Computed values

[transition-state theory on ωB97M-V//r2SCAN+rVV10] SiOCH model surface of methylated a-SiO2 (2.8 Si-CH3/nm², 1.4 OH/nm²), RuO4 adsorbed on a full inhibitor layer of HCOOH (bound by HCOOH + OH* → CHO2* + H2O; 1.4 per nm²), 1.45 nm² of surface per supercell (remark: not checked against measurements; one patch of a glass that a learned potential made; the slab may have a lower form; with estimated vibrations): Arrhenius activation energy of molecular desorption (250 °C) = 0.43 eV, log10 of the rate constant of molecular desorption in s⁻¹ (150 °C) = 10.3, log10 of the rate constant of molecular desorption in s⁻¹ (250 °C) = 11.3, log10 of the rate constant of molecular desorption in s⁻¹ (350 °C) = 11.9